Calculated properties

Calculations on MoNi2 in P6/mmm with EAM (force field) yield a bulk modulus of 130 GPa.

Calculations on NaLuS2 (sodium lutetium sulfide) in R-3m (+1.5% biaxial strain parallel to (0001)) with DD-RSH-CAM yield a calculated band gap of 4.17 eV.

Calculations on RbMg4P2As in P4/mmm (ε_[100] = +3.6%, uniaxial) with r2SCAN meta-GGA yield a lowest optical phonon at the zone centre (negative if imaginary) of 23.77 cm⁻¹.

With DFT (PBEsol), we obtain for CaCu2Sn in P4/mmm a density of states within about 0.2 eV of the Fermi level of 0.428 states/eV per atom, a mean Fermi velocity of 7.812 10⁵ m/s, a shear modulus (Hill average) of 32.51 GPa, a Young's modulus (Hill average) of 84.36 GPa, an elastic constant C11 of 115.0 GPa and an elastic constant C12 of 45.54 GPa.